Simulation summary

With PBE+D3(BJ), we obtain for a tellurium substitutional on sulfur (next to 3 Pt) in SnPtS2Se2 (P3m1, trigonal) (1 out of 8) a calculated ε(lowest unoccupied) − ε(highest occupied) of 0.000 eV.

Calculations on hexagonal lanthanum oxysulfide(11-20) (10.2 Å thick layer) with r²SCAN yield a calculated band gap of 2.84 eV.

Calculations on a silicon substitutional on aluminum (site 1 of 2) in ScGaAl2N4 (P3m1, trigonal) (1 out of 8) with PBEsol yield a cell parameter a of 3.195 Å, a cell parameter along the c axis of 10.46 Å, an avg. dopant–NN distance (4 neighbors) of 1.799 Å and a volumetric strain based on volume per atom of -0.387 %.

With r²SCAN, we obtain for Na4SSe(101) (P4/mmm, tetragonal) (15.3 Å thick layer) a calculated band gap of 2.81 eV.

With PBE, we obtain for the (100) surface of Si3CGe2 (I-4m2) (3.6 Å film) (remark: doubtful: it includes the strain energy of another functional's geometry) a specific surface energy of 0.77 J m⁻².

With PBEsol, we obtain for NiPt(10-10) (R-3m, rhombohedral) (6.2 Å thick layer) (remark: doubtful) a WF of 5.23 eV.

Calculations on Ti2Pt2AlAs (Pmn2_1, orthorhombic) with PBEsol yield an E_f of -0.83 eV/atom.

With LDA, we obtain for SnGeN2 (Ima2, orthorhombic) a cell parameter a of 5.586 Å, a b-axis lattice constant of 7.625 Å, a cell parameter along the c axis of 5.056 Å, a ρ of 6.766 g/cm^3, a mean nearest-neighbour distance of 1.942 Å and an average distance from Ge to its 4 nearest neighbors of 1.863 Å.